Computed values

Compound, Space group, Method, Incompressibility [GPa]
InMnGaF₆, No. 149, LDA, 45